Relaxed structures from a DFT study of SiH3(NiPr2) adsorbed on bare Pd(111)

They can include metastable forms and reference structures, such as a clean host or a free molecule. Learned potentials proposed many of the starting structures, and made any amorphous part.

A slab (C6H17NPd64Si), relaxed in r2SCAN+rVV10 with the first 32 atoms held:
89
Lattice="11.0037 0 0 -5.5019 9.5295 0 0 0 28" pbc="T T F"
Pd 0 1.589 5
Pd 2.751 1.589 5
Pd 5.503 1.589 5
Pd 8.254 1.589 5
Pd -1.375 3.971 5
Pd 1.375 3.971 5
Pd 4.127 3.971 5
Pd 6.878 3.971 5
Pd -2.751 6.354 5
Pd 0 6.354 5
Pd 2.751 6.354 5
Pd 5.503 6.354 5
Pd -4.127 8.736 5
Pd -1.375 8.736 5
Pd 1.375 8.736 5
Pd 4.127 8.736 5
Pd 1.375 0.794 7.246
Pd 4.127 0.794 7.246
Pd 6.878 0.794 7.246
Pd 9.629 0.794 7.246
Pd 0 3.177 7.246
Pd 2.751 3.177 7.246
Pd 5.503 3.177 7.246
Pd 8.254 3.177 7.246
Pd -1.375 5.559 7.246
Pd 1.375 5.559 7.246
Pd 4.127 5.559 7.246
Pd 6.878 5.559 7.246
Pd -2.751 7.942 7.246
Pd 0 7.942 7.246
Pd 2.751 7.942 7.246
Pd 5.503 7.942 7.246
Pd -0.001 0.006 9.479
Pd 8.254 0.005 9.489
Pd -1.375 2.391 9.475
Pd 1.381 2.394 9.476
Pd 4.131 2.376 9.451
Pd 6.877 2.395 9.478
Pd -2.751 4.772 9.482
Pd -0.001 4.774 9.483
Pd 2.743 4.785 9.489
Pd 5.508 4.786 9.492
Pd 1.395 7.144 9.534
Pd 4.121 7.144 9.531
Pd 6.861 7.147 9.515
Pd -1.373 7.151 9.475
Pd -2.753 9.527 9.473
Pd 0.008 9.528 9.474
Pd 0.01 1.624 11.729
Pd 2.756 1.589 11.73
Pd 5.501 1.598 11.736
Pd 8.252 1.636 11.737
Pd 4.12 3.904 11.682
Pd -1.376 3.988 11.74
Pd 1.354 3.967 11.747
Pd -2.719 6.372 11.747
Pd -4.098 8.79 11.746
Pd -1.373 8.754 11.742
Pd 6.893 3.972 11.752
Pd -0.045 6.371 11.752
Pd 5.588 6.42 11.846
Pd 1.327 8.792 11.771
Pd 4.155 8.818 11.752
Pd 2.68 6.366 11.92
H 2.746 8.18 12.55
Si 4.231 5.354 13.391
H 2.636 6.056 13.548
H 5.466 6.548 13.508
H 3.928 2.028 14.282
H 7.056 4.611 14.287
H 2.403 3.929 14.516
H 6.441 2.992 14.665
N 4.3 4.647 14.935
C 6.696 3.963 15.097
C 3.531 2.298 15.268
C 3.158 3.777 15.3
H 2.645 1.688 15.455
H 6.146 6.649 15.605
H 7.524 3.828 15.797
C 5.493 4.587 15.803
H 4.279 2.045 16.024
C 5.83 5.956 16.387
H 5.221 3.929 16.633
C 2.538 4.203 16.625
H 2.235 5.25 16.588
H 1.656 3.594 16.833
H 4.964 6.383 16.895
H 6.648 5.868 17.104
H 3.233 4.072 17.457

A slab (C6H17NPd64Si), relaxed in r2SCAN+rVV10 with the first 32 atoms held:
89
Lattice="11.0037 0 0 -5.5019 9.5295 0 0 0 28" pbc="T T F"
Pd 0 1.589 5
Pd 2.751 1.589 5
Pd 5.503 1.589 5
Pd 8.254 1.589 5
Pd -1.375 3.971 5
Pd 1.375 3.971 5
Pd 4.127 3.971 5
Pd 6.878 3.971 5
Pd -2.751 6.354 5
Pd 0 6.354 5
Pd 2.751 6.354 5
Pd 5.503 6.354 5
Pd -4.127 8.736 5
Pd -1.375 8.736 5
Pd 1.375 8.736 5
Pd 4.127 8.736 5
Pd 1.375 0.794 7.246
Pd 4.127 0.794 7.246
Pd 6.878 0.794 7.246
Pd 9.629 0.794 7.246
Pd 0 3.177 7.246
Pd 2.751 3.177 7.246
Pd 5.503 3.177 7.246
Pd 8.254 3.177 7.246
Pd -1.375 5.559 7.246
Pd 1.375 5.559 7.246
Pd 4.127 5.559 7.246
Pd 6.878 5.559 7.246
Pd -2.751 7.942 7.246
Pd 0 7.942 7.246
Pd 2.751 7.942 7.246
Pd 5.503 7.942 7.246
Pd 0 0.003 9.482
Pd 2.751 0 9.475
Pd 5.512 0 9.482
Pd 8.257 0.006 9.5
Pd -1.374 2.389 9.481
Pd 1.381 2.391 9.474
Pd 4.133 2.382 9.458
Pd 6.882 2.392 9.483
Pd -2.748 4.772 9.482
Pd 0 4.775 9.483
Pd 2.748 4.784 9.489
Pd 5.511 4.786 9.493
Pd 4.132 7.149 9.514
Pd 6.865 7.146 9.515
Pd -1.374 7.154 9.474
Pd 1.387 7.152 9.513
Pd 0.02 1.616 11.726
Pd 2.762 1.594 11.733
Pd 5.498 1.598 11.733
Pd 4.137 3.916 11.706
Pd -1.37 3.988 11.743
Pd 1.354 3.965 11.741
Pd 6.903 3.971 11.748
Pd -2.714 6.373 11.746
Pd -4.096 8.784 11.746
Pd -1.37 8.756 11.745
Pd 8.256 1.642 11.781
Pd -0.035 6.377 11.752
Pd 2.667 6.399 11.811
Pd 5.589 6.41 11.848
Pd 1.339 8.772 11.804
Pd 4.155 8.785 11.781
H 8.264 0.046 12.575
Si 4.098 5.46 13.364
H 2.679 6.575 13.429
H 5.404 6.522 13.533
H 1.974 4.33 14.082
H 6.424 4.041 14.271
H 2.965 2.173 14.728
N 3.842 4.743 14.889
C 2.447 4.248 15.078
H 6.554 5.543 15.208
C 6.295 4.484 15.268
H 1.341 2.442 15.366
C 2.38 2.77 15.434
H 1.704 6.175 15.727
C 4.889 4.263 15.809
H 4.754 3.18 15.904
H 7.011 4.002 15.935
H 0.564 4.839 15.924
C 1.616 5.124 16.009
H 2.729 2.568 16.45
H 1.909 5.021 17.053
H 4.798 5.978 17.124
C 4.759 4.889 17.197
H 3.826 4.609 17.683
H 5.581 4.554 17.831

A slab (C6H17NPd64Si), relaxed in r2SCAN+rVV10 with the first 32 atoms held:
89
Lattice="11.0037 0 0 -5.5019 9.5295 0 0 0 28" pbc="T T F"
Pd 0 1.589 5
Pd 2.751 1.589 5
Pd 5.503 1.589 5
Pd 8.254 1.589 5
Pd -1.375 3.971 5
Pd 1.375 3.971 5
Pd 4.127 3.971 5
Pd 6.878 3.971 5
Pd -2.751 6.354 5
Pd 0 6.354 5
Pd 2.751 6.354 5
Pd 5.503 6.354 5
Pd -4.127 8.736 5
Pd -1.375 8.736 5
Pd 1.375 8.736 5
Pd 4.127 8.736 5
Pd 1.375 0.794 7.246
Pd 4.127 0.794 7.246
Pd 6.878 0.794 7.246
Pd 9.629 0.794 7.246
Pd 0 3.177 7.246
Pd 2.751 3.177 7.246
Pd 5.503 3.177 7.246
Pd 8.254 3.177 7.246
Pd -1.375 5.559 7.246
Pd 1.375 5.559 7.246
Pd 4.127 5.559 7.246
Pd 6.878 5.559 7.246
Pd -2.751 7.942 7.246
Pd 0 7.942 7.246
Pd 2.751 7.942 7.246
Pd 5.503 7.942 7.246
Pd 2.753 0 9.484
Pd -1.372 2.38 9.479
Pd 1.378 2.378 9.477
Pd 4.128 2.38 9.479
Pd 6.88 2.381 9.481
Pd -2.75 4.765 9.479
Pd 0.001 4.766 9.477
Pd 2.755 4.766 9.476
Pd 5.506 4.765 9.479
Pd -4.124 7.148 9.48
Pd -1.372 7.146 9.483
Pd 1.377 7.144 9.485
Pd 4.126 7.145 9.483
Pd -5.499 9.528 9.483
Pd 0.002 9.528 9.482
Pd 2.754 9.528 9.481
Pd 0.008 1.575 11.743
Pd 2.769 1.577 11.745
Pd 5.517 1.582 11.741
Pd 8.262 1.581 11.74
Pd -1.374 3.96 11.731
Pd 1.386 3.963 11.716
Pd 4.147 3.962 11.732
Pd 6.889 3.963 11.742
Pd -2.746 6.347 11.739
Pd 5.52 6.347 11.74
Pd 0.003 6.351 11.747
Pd 2.771 6.351 11.747
Pd -4.114 8.725 11.744
Pd -1.364 8.731 11.743
Pd 1.388 8.737 11.738
Pd 4.139 8.73 11.741
H 1.343 3.885 13.934
H 0.001 5.593 13.856
H 2.699 5.593 13.887
H 0.282 1.67 14.081
H 2.764 1.861 14.097
H 0.096 7.232 14.547
H 2.607 7.217 14.602
H -0.739 2.921 14.827
H 3.564 3.28 14.807
C 2.608 6.15 14.84
C 0.075 6.167 14.8
C 0.207 2.383 14.92
C 2.724 2.593 14.923
C 1.394 3.342 14.901
H 3.496 5.921 15.431
H -0.834 5.96 15.368
C 1.329 5.76 15.577
H 0.184 1.788 15.838
H 2.848 2.044 15.86
N 1.318 4.346 15.968
H 1.321 6.33 16.514
Si 0.877 3.928 17.579
H -0.592 3.858 17.834
H 1.442 2.599 17.921
H 1.437 4.97 18.475

A slab (C6H17NPd64Si), relaxed in r2SCAN+rVV10 with the first 32 atoms held:
89
Lattice="11.0037 0 0 -5.5019 9.5295 0 0 0 28" pbc="T T F"
Pd 0 1.589 5
Pd 2.751 1.589 5
Pd 5.503 1.589 5
Pd 8.254 1.589 5
Pd -1.375 3.971 5
Pd 1.375 3.971 5
Pd 4.127 3.971 5
Pd 6.878 3.971 5
Pd -2.751 6.354 5
Pd 0 6.354 5
Pd 2.751 6.354 5
Pd 5.503 6.354 5
Pd -4.127 8.736 5
Pd -1.375 8.736 5
Pd 1.375 8.736 5
Pd 4.127 8.736 5
Pd 1.375 0.794 7.246
Pd 4.127 0.794 7.246
Pd 6.878 0.794 7.246
Pd 9.629 0.794 7.246
Pd 0 3.177 7.246
Pd 2.751 3.177 7.246
Pd 5.503 3.177 7.246
Pd 8.254 3.177 7.246
Pd -1.375 5.559 7.246
Pd 1.375 5.559 7.246
Pd 4.127 5.559 7.246
Pd 6.878 5.559 7.246
Pd -2.751 7.942 7.246
Pd 0 7.942 7.246
Pd 2.751 7.942 7.246
Pd 5.503 7.942 7.246
Pd 0.005 0.007 9.475
Pd 2.759 0.006 9.499
Pd 5.5 0.002 9.496
Pd 8.251 0.007 9.474
Pd -1.372 2.392 9.483
Pd 1.383 2.392 9.48
Pd 4.13 2.39 9.479
Pd 6.878 2.396 9.48
Pd -2.743 4.766 9.496
Pd 0.002 4.768 9.498
Pd 2.752 4.771 9.48
Pd 5.509 4.774 9.494
Pd 1.372 7.15 9.495
Pd 4.131 7.149 9.483
Pd -4.126 7.154 9.496
Pd -1.375 7.158 9.51
Pd 0.002 1.595 11.735
Pd 2.735 1.63 11.741
Pd 5.529 1.633 11.733
Pd 8.265 1.603 11.734
Pd 4.119 3.986 11.739
Pd 2.773 6.372 11.743
Pd 1.421 8.759 11.744
Pd 4.129 8.756 11.737
Pd 6.876 3.948 11.777
Pd -1.377 3.952 11.797
Pd 1.422 3.968 11.788
Pd -2.797 6.356 11.783
Pd 0.054 6.36 11.816
Pd 5.464 6.389 11.784
Pd -4.16 8.779 11.752
Pd -1.363 8.856 11.803
H 0.043 4.677 12.59
H 6.787 5.517 12.608
Si -1.408 7.194 13.349
H -1.401 9.002 13.427
H -1.817 4.894 14.388
N -1.368 6.824 14.992
H 0.331 9.052 14.996
H 0.507 4.868 15.178
C -1.582 5.398 15.338
H -2.216 9.453 15.437
H 1.105 7.639 15.721
H 7.321 5.644 15.782
C -0.315 4.756 15.888
C 0.337 8.399 15.873
H -0.482 3.69 16.052
C -1.03 7.754 16.089
C -2.791 5.222 16.248
C -2.128 8.791 16.302
H 8.039 4.16 16.428
H -3.094 8.308 16.456
H 0.609 9.007 16.738
H -0.015 5.198 16.842
H -0.97 7.139 16.991
H -2.641 5.705 17.217
H -1.901 9.408 17.174

A slab (C6H17NPd64Si), relaxed in r2SCAN+rVV10 with the first 32 atoms held:
89
Lattice="11.0037 0 0 -5.5019 9.5295 0 0 0 28" pbc="T T F"
Pd 0 1.589 5
Pd 2.751 1.589 5
Pd 5.503 1.589 5
Pd 8.254 1.589 5
Pd -1.375 3.971 5
Pd 1.375 3.971 5
Pd 4.127 3.971 5
Pd 6.878 3.971 5
Pd -2.751 6.354 5
Pd 0 6.354 5
Pd 2.751 6.354 5
Pd 5.503 6.354 5
Pd -4.127 8.736 5
Pd -1.375 8.736 5
Pd 1.375 8.736 5
Pd 4.127 8.736 5
Pd 1.375 0.794 7.246
Pd 4.127 0.794 7.246
Pd 6.878 0.794 7.246
Pd 9.629 0.794 7.246
Pd 0 3.177 7.246
Pd 2.751 3.177 7.246
Pd 5.503 3.177 7.246
Pd 8.254 3.177 7.246
Pd -1.375 5.559 7.246
Pd 1.375 5.559 7.246
Pd 4.127 5.559 7.246
Pd 6.878 5.559 7.246
Pd -2.751 7.942 7.246
Pd 0 7.942 7.246
Pd 2.751 7.942 7.246
Pd 5.503 7.942 7.246
Pd -0.001 0 9.475
Pd 5.499 0.004 9.503
Pd -1.378 2.389 9.477
Pd 1.377 2.385 9.472
Pd 4.13 2.393 9.491
Pd 6.878 2.383 9.477
Pd -2.748 4.77 9.489
Pd 0.002 4.765 9.496
Pd 2.749 4.767 9.497
Pd 5.499 4.768 9.489
Pd -1.373 7.149 9.508
Pd 1.376 7.149 9.51
Pd 6.876 7.142 9.489
Pd 4.126 7.15 9.494
Pd -2.746 9.527 9.481
Pd 2.747 9.526 9.49
Pd 0.004 1.587 11.729
Pd 2.738 1.595 11.73
Pd 8.266 1.607 11.73
Pd 6.877 3.964 11.737
Pd -4.13 8.743 11.74
Pd 4.142 8.773 11.745
Pd 5.505 1.637 11.777
Pd -1.384 3.932 11.771
Pd 1.372 3.931 11.753
Pd 4.124 3.946 11.779
Pd -0.032 6.325 11.814
Pd 2.785 6.338 11.793
Pd -2.788 6.378 11.769
Pd 5.527 6.373 11.775
Pd -1.416 8.758 11.803
Pd 1.387 8.799 11.824
H 5.409 0.107 12.611
H -1.484 5.488 12.592
H 4.21 5.514 12.622
Si 1.386 7.141 13.357
H 3.538 8.875 14.215
H -1.421 7.023 14.491
H -0.024 4.848 14.63
H 4.077 7.289 14.806
N 1.354 7.231 15.042
C 3.64 8.243 15.109
H 6.98 0.44 15.256
C -1.109 7.266 15.511
H -1.072 8.353 15.598
C 0.215 5.119 15.663
C 0.244 6.635 15.831
C 2.306 8.059 15.817
H 4.339 8.749 15.777
H 1.182 4.68 15.914
H -1.874 6.885 16.191
C 1.69 9.41 16.172
H -0.551 4.68 16.306
H 2.495 7.497 16.742
H 0.76 9.296 16.73
H 7.885 0.464 16.782
H 0.489 6.859 16.875

A slab (C6H17NPd64Si), relaxed in r2SCAN+rVV10 with the first 32 atoms held:
89
Lattice="11.0037 0 0 -5.5019 9.5295 0 0 0 28" pbc="T T F"
Pd 0 1.589 5
Pd 2.751 1.589 5
Pd 5.503 1.589 5
Pd 8.254 1.589 5
Pd -1.375 3.971 5
Pd 1.375 3.971 5
Pd 4.127 3.971 5
Pd 6.878 3.971 5
Pd -2.751 6.354 5
Pd 0 6.354 5
Pd 2.751 6.354 5
Pd 5.503 6.354 5
Pd -4.127 8.736 5
Pd -1.375 8.736 5
Pd 1.375 8.736 5
Pd 4.127 8.736 5
Pd 1.375 0.794 7.246
Pd 4.127 0.794 7.246
Pd 6.878 0.794 7.246
Pd 9.629 0.794 7.246
Pd 0 3.177 7.246
Pd 2.751 3.177 7.246
Pd 5.503 3.177 7.246
Pd 8.254 3.177 7.246
Pd -1.375 5.559 7.246
Pd 1.375 5.559 7.246
Pd 4.127 5.559 7.246
Pd 6.878 5.559 7.246
Pd -2.751 7.942 7.246
Pd 0 7.942 7.246
Pd 2.751 7.942 7.246
Pd 5.503 7.942 7.246
Pd 2.748 0.004 9.502
Pd 8.251 0 9.476
Pd -1.373 2.384 9.473
Pd 1.38 2.393 9.491
Pd 4.128 2.383 9.476
Pd 6.874 2.389 9.477
Pd -2.748 4.763 9.491
Pd 0 4.766 9.498
Pd 2.749 4.768 9.49
Pd 5.506 4.77 9.49
Pd -1.373 7.148 9.51
Pd 1.379 7.15 9.496
Pd 4.126 7.141 9.491
Pd -4.129 7.154 9.499
Pd -5.497 9.528 9.483
Pd -0.006 9.523 9.496
Pd -0.012 1.595 11.732
Pd 5.516 1.605 11.729
Pd 8.257 1.586 11.729
Pd 4.128 3.962 11.736
Pd 4.125 8.744 11.741
Pd 2.756 1.634 11.776
Pd -1.378 3.933 11.753
Pd 1.376 3.943 11.782
Pd 6.868 3.933 11.774
Pd -2.794 6.324 11.78
Pd 0.048 6.335 11.796
Pd 2.783 6.374 11.779
Pd 5.468 6.377 11.776
Pd -4.166 8.758 11.807
Pd -1.366 8.793 11.833
Pd 1.393 8.771 11.751
H 2.665 0.103 12.616
H 1.473 5.51 12.623
H 6.785 5.498 12.611
Si -1.372 7.103 13.334
H 1.235 7.302 14.728
H -3.429 7.839 14.663
H 0.169 4.949 14.867
N -1.514 7.135 15.008
C -2.806 7.622 15.543
H 3.335 0.153 15.673
H 7.331 5.651 15.738
C 0.823 7.512 15.72
H 0.634 8.584 15.787
C -0.211 5.212 15.858
C -0.458 6.716 15.95
H -1.133 4.653 16.024
C -3.519 6.543 16.348
C -2.629 8.927 16.31
H 1.58 7.239 16.458
H 0.529 4.899 16.597
H -3.601 9.3 16.639
H 6.51 6.909 16.676
H -0.832 6.947 16.951
H -2.95 6.264 17.238
H -2.006 8.791 17.197

A slab (C6H17NPd64Si), relaxed in rev-vdW-DF2 with the first 32 atoms held:
89
Lattice="11.0752 0 0 -5.5376 9.5914 0 0 0 28.182" pbc="T T F"
Pd 0 1.599 5.033
Pd 2.769 1.599 5.033
Pd 5.539 1.599 5.033
Pd 8.308 1.599 5.033
Pd -1.384 3.997 5.033
Pd 1.384 3.997 5.033
Pd 4.154 3.997 5.033
Pd 6.923 3.997 5.033
Pd -2.769 6.395 5.033
Pd 0 6.395 5.033
Pd 2.769 6.395 5.033
Pd 5.539 6.395 5.033
Pd -4.154 8.793 5.033
Pd -1.384 8.793 5.033
Pd 1.384 8.793 5.033
Pd 4.154 8.793 5.033
Pd 1.384 0.799 7.293
Pd 4.154 0.799 7.293
Pd 6.923 0.799 7.293
Pd 9.692 0.799 7.293
Pd 0 3.198 7.293
Pd 2.769 3.198 7.293
Pd 5.539 3.198 7.293
Pd 8.308 3.198 7.293
Pd -1.384 5.595 7.293
Pd 1.384 5.595 7.293
Pd 4.154 5.595 7.293
Pd 6.923 5.595 7.293
Pd -2.769 7.994 7.293
Pd 0 7.994 7.293
Pd 2.769 7.994 7.293
Pd 5.539 7.994 7.293
Pd 2.767 0.002 9.543
Pd 5.535 0.001 9.542
Pd 8.305 0.001 9.541
Pd 11.073 0.001 9.543
Pd 1.383 2.397 9.539
Pd 4.151 2.398 9.539
Pd 6.92 2.399 9.541
Pd 9.689 2.398 9.539
Pd -0.004 4.799 9.537
Pd 2.768 4.798 9.536
Pd 5.537 4.798 9.539
Pd 8.303 4.798 9.54
Pd -4.155 7.197 9.54
Pd -1.386 7.195 9.542
Pd 1.382 7.193 9.543
Pd 4.15 7.194 9.542
Pd 0 1.592 11.814
Pd 2.776 1.593 11.816
Pd 5.543 1.596 11.811
Pd 8.307 1.596 11.811
Pd -1.389 3.993 11.803
Pd 1.385 3.997 11.794
Pd 4.162 3.994 11.801
Pd 6.925 3.994 11.813
Pd -2.77 6.392 11.811
Pd -0.003 6.394 11.816
Pd 2.777 6.394 11.815
Pd 5.544 6.392 11.811
Pd -4.15 8.787 11.815
Pd -1.381 8.79 11.814
Pd 1.388 8.795 11.81
Pd 4.156 8.79 11.812
H 1.359 3.953 14.114
H 2.744 5.689 14.085
H 0.086 5.765 14.059
H 0.226 1.769 14.203
H 2.744 1.905 14.208
H 2.739 7.263 14.921
H 0.187 7.351 14.875
H -0.756 3.018 15.026
H 3.579 3.273 15.002
C 0.185 2.45 15.08
C 2.714 2.599 15.077
C 1.398 3.384 15.076
C 2.692 6.175 15.084
C 0.153 6.264 15.052
H -0.77 6.025 15.601
H 3.581 5.863 15.651
C 1.4 5.796 15.816
H 0.164 1.812 15.979
H 2.816 1.995 15.992
N 1.348 4.367 16.169
H 1.41 6.341 16.778
Si 0.934 3.923 17.794
H 1.462 2.559 18.084
H -0.538 3.905 18.084
H 1.561 4.93 18.698

A slab (C6H17NPd64Si), relaxed in vdW-DF2 with the first 32 atoms held:
89
Lattice="11.5682 0 0 -5.7841 10.0183 0 0 0 29.4364" pbc="T T F"
Pd 0 1.671 5.257
Pd 2.892 1.671 5.257
Pd 5.785 1.671 5.257
Pd 8.677 1.671 5.257
Pd -1.446 4.175 5.257
Pd 1.445 4.175 5.257
Pd 4.339 4.175 5.257
Pd 7.231 4.175 5.257
Pd -2.892 6.68 5.257
Pd 0 6.68 5.257
Pd 2.892 6.68 5.257
Pd 5.785 6.68 5.257
Pd -4.339 9.184 5.257
Pd -1.446 9.184 5.257
Pd 1.445 9.184 5.257
Pd 4.339 9.184 5.257
Pd 1.445 0.835 7.618
Pd 4.339 0.835 7.618
Pd 7.231 0.835 7.618
Pd 10.123 0.835 7.618
Pd 0 3.34 7.618
Pd 2.892 3.34 7.618
Pd 5.785 3.34 7.618
Pd 8.677 3.34 7.618
Pd -1.446 5.844 7.618
Pd 1.445 5.844 7.618
Pd 4.339 5.844 7.618
Pd 7.231 5.844 7.618
Pd -2.892 8.349 7.618
Pd 0 8.349 7.618
Pd 2.892 8.349 7.618
Pd 5.785 8.349 7.618
Pd 0.001 0.001 9.966
Pd 2.893 0.001 9.966
Pd 5.784 0 9.965
Pd 8.677 0.001 9.965
Pd -1.445 2.504 9.963
Pd 1.447 2.501 9.959
Pd 4.339 2.504 9.96
Pd 7.231 2.506 9.965
Pd -2.893 5.011 9.963
Pd -0.002 5.012 9.957
Pd 2.895 5.011 9.954
Pd 5.787 5.011 9.962
Pd -4.337 7.516 9.964
Pd -1.446 7.516 9.964
Pd 1.447 7.514 9.963
Pd 4.34 7.516 9.962
Pd 0.008 1.664 12.336
Pd 2.906 1.664 12.335
Pd 5.796 1.665 12.335
Pd 8.685 1.666 12.335
Pd -1.442 4.17 12.327
Pd 1.455 4.173 12.303
Pd 4.356 4.17 12.322
Pd 7.241 4.17 12.337
Pd -2.885 6.676 12.336
Pd 0.005 6.677 12.331
Pd 2.908 6.676 12.326
Pd 5.798 6.676 12.334
Pd -4.328 9.179 12.338
Pd -1.435 9.18 12.338
Pd 1.456 9.182 12.333
Pd 4.348 9.181 12.336
H 1.532 4.243 14.942
H 2.903 6.042 14.871
H 0.209 6.093 14.923
H 0.265 2.13 15.031
H 2.821 2.131 14.998
H 2.893 7.6 15.704
H 0.319 7.653 15.745
H 3.724 3.442 15.78
C 0.278 2.797 15.902
C 2.836 2.811 15.86
H -0.622 3.416 15.867
C 1.552 3.674 15.882
C 2.868 6.517 15.86
C 0.303 6.571 15.906
H 3.766 6.223 16.408
H -0.586 6.32 16.489
C 1.592 6.116 16.637
H 0.236 2.171 16.797
H 2.922 2.205 16.765
N 1.575 4.668 16.995
H 1.623 6.658 17.59
Si 1.322 4.239 18.668
H 1.711 2.828 18.873
H -0.087 4.395 19.121
H 2.154 5.132 19.507

A slab (C6H17NPd64Si), relaxed in rev-vdW-DF2 with the first 32 atoms held:
89
Lattice="11.0752 0 0 -5.5376 9.5914 0 0 0 28.182" pbc="T T F"
Pd 0 1.599 5.033
Pd 2.769 1.599 5.033
Pd 5.539 1.599 5.033
Pd 8.308 1.599 5.033
Pd -1.384 3.997 5.033
Pd 1.384 3.997 5.033
Pd 4.154 3.997 5.033
Pd 6.923 3.997 5.033
Pd -2.769 6.395 5.033
Pd 0 6.395 5.033
Pd 2.769 6.395 5.033
Pd 5.539 6.395 5.033
Pd -4.154 8.793 5.033
Pd -1.384 8.793 5.033
Pd 1.384 8.793 5.033
Pd 4.154 8.793 5.033
Pd 1.384 0.799 7.293
Pd 4.154 0.799 7.293
Pd 6.923 0.799 7.293
Pd 9.692 0.799 7.293
Pd 0 3.198 7.293
Pd 2.769 3.198 7.293
Pd 5.539 3.198 7.293
Pd 8.308 3.198 7.293
Pd -1.384 5.595 7.293
Pd 1.384 5.595 7.293
Pd 4.154 5.595 7.293
Pd 6.923 5.595 7.293
Pd -2.769 7.994 7.293
Pd 0 7.994 7.293
Pd 2.769 7.994 7.293
Pd 5.539 7.994 7.293
Pd -0.001 0.002 9.536
Pd 2.772 -0.001 9.541
Pd -1.387 2.405 9.539
Pd 1.385 2.401 9.533
Pd 4.155 2.409 9.549
Pd 6.923 2.399 9.538
Pd -2.766 4.801 9.548
Pd 5.534 4.799 9.549
Pd 6.92 7.19 9.548
Pd 2.766 9.589 9.549
Pd 5.536 0.004 9.561
Pd 0.001 4.799 9.556
Pd 2.766 4.801 9.556
Pd -1.381 7.196 9.566
Pd 1.384 7.196 9.57
Pd 4.152 7.197 9.553
Pd 0.003 1.599 11.804
Pd 2.753 1.607 11.803
Pd 5.538 1.649 11.847
Pd 8.319 1.621 11.804
Pd -1.395 3.963 11.844
Pd 1.379 3.96 11.821
Pd 4.149 3.974 11.85
Pd 6.921 3.992 11.809
Pd -2.805 6.419 11.839
Pd 5.562 6.416 11.844
Pd -4.159 8.801 11.812
Pd 4.167 8.832 11.814
Pd -0.031 6.37 11.893
Pd 2.801 6.383 11.868
Pd -1.425 8.815 11.865
Pd 1.397 8.859 11.893
H 5.45 0.103 12.687
H -1.48 5.536 12.683
H 4.231 5.554 12.704
Si 1.399 7.197 13.456
H 3.741 8.689 14.308
H -1.416 7.305 14.564
H -0.173 5.009 14.81
H 4.103 7.082 15.002
N 1.368 7.322 15.152
C 3.755 8.097 15.244
H 7.323 0.472 15.274
C -1.102 7.542 15.594
H -0.998 8.634 15.669
C 0.077 5.309 15.841
C 0.206 6.83 15.95
C 2.388 8.082 15.922
H 4.491 8.571 15.91
H 1.016 4.813 16.124
C 1.904 9.505 16.217
H -1.906 7.218 16.271
H -0.728 4.946 16.498
H 0.938 9.506 16.742
H 8.172 0.444 16.846
H 2.497 7.536 16.878
H 0.457 7.079 16.996

A slab (C6H17NPd64Si), relaxed in vdW-DF2 with the first 32 atoms held:
89
Lattice="11.5682 0 0 -5.7841 10.0183 0 0 0 29.4364" pbc="T T F"
Pd 0 1.671 5.257
Pd 2.892 1.671 5.257
Pd 5.785 1.671 5.257
Pd 8.677 1.671 5.257
Pd -1.446 4.175 5.257
Pd 1.445 4.175 5.257
Pd 4.339 4.175 5.257
Pd 7.231 4.175 5.257
Pd -2.892 6.68 5.257
Pd 0 6.68 5.257
Pd 2.892 6.68 5.257
Pd 5.785 6.68 5.257
Pd -4.339 9.184 5.257
Pd -1.446 9.184 5.257
Pd 1.445 9.184 5.257
Pd 4.339 9.184 5.257
Pd 1.445 0.835 7.618
Pd 4.339 0.835 7.618
Pd 7.231 0.835 7.618
Pd 10.123 0.835 7.618
Pd 0 3.34 7.618
Pd 2.892 3.34 7.618
Pd 5.785 3.34 7.618
Pd 8.677 3.34 7.618
Pd -1.446 5.844 7.618
Pd 1.445 5.844 7.618
Pd 4.339 5.844 7.618
Pd 7.231 5.844 7.618
Pd -2.892 8.349 7.618
Pd 0 8.349 7.618
Pd 2.892 8.349 7.618
Pd 5.785 8.349 7.618
Pd 1.444 2.509 9.948
Pd -0.002 0.002 9.952
Pd 2.894 -0.001 9.959
Pd 5.783 0.003 9.989
Pd 4.341 2.516 9.973
Pd 7.228 2.506 9.957
Pd 10.115 2.513 9.956
Pd -2.891 5.018 9.972
Pd -0.002 5.017 9.981
Pd 2.887 5.018 9.983
Pd 5.777 5.014 9.971
Pd -1.442 7.516 9.995
Pd 1.443 7.52 9.999
Pd 4.332 7.516 9.976
Pd 7.227 7.511 9.971
Pd 2.88 10.014 9.975
Pd 0 1.67 12.321
Pd 2.873 1.681 12.321
Pd 8.689 1.689 12.322
Pd 1.438 4.124 12.336
Pd 7.228 4.165 12.326
Pd -4.345 9.192 12.335
Pd 4.358 9.231 12.321
Pd 5.791 1.727 12.386
Pd -1.454 4.132 12.375
Pd 4.33 4.145 12.386
Pd -2.933 6.717 12.376
Pd 2.923 6.669 12.423
Pd 5.811 6.704 12.373
Pd -1.502 9.218 12.396
Pd -0.028 6.652 12.454
Pd 1.468 9.248 12.486
H 5.664 0.112 13.139
H -1.583 5.762 13.13
H 4.443 5.787 13.156
Si 1.459 7.492 14.014
H 3.97 8.816 14.998
H -1.404 7.439 15.221
H -0.059 5.165 15.429
H 4.201 7.206 15.707
N 1.447 7.553 15.729
H 7.785 0.285 15.859
C 3.9 8.233 15.922
C -1.055 7.698 16.223
H -0.968 8.785 16.282
C 0.203 5.477 16.443
C 2.49 8.292 16.538
C 0.29 7.014 16.55
H 4.614 8.663 16.629
H 1.159 5.017 16.707
C 2.053 9.75 16.801
H -1.817 7.372 16.935
H -0.566 5.097 17.121
H 1.073 9.794 17.279
H 8.558 0.23 17.455
H 2.534 7.76 17.495
H 0.542 7.263 17.585
